Calculated properties

Calculations on MgZn3Se4 (P-43m) with HSE06 (remark: doubtful: it includes the strain energy of another functional's geometry) yield an energy of mixing from ZnSe and MgSe in the F-43m structure of 8.894 meV/atom.